monoclinic AuTe2F [No. 8] | r²SCAN+rVV10 | nearest neighbours (Te–F): 2.09 Å | nearest neighbours (Au–Te): 2.67 Å
monoclinic Ta2PdTe7 [No. 12] | r²SCAN+rVV10 | nearest neighbours (Ta–Te): 2.67 Å | nearest neighbours (Pd–Te): 2.70 Å
YPt3P [P4mm] | r2SCAN | nearest neighbours (Pt–P): 2.23 Å | nearest neighbours (Y–Pt): 2.95 Å
tetragonal Cu4TiS4 [No. 121] | r2SCAN | nearest neighbours (Ti–S): 2.29 Å | nearest neighbours (Cu–S): 2.31 Å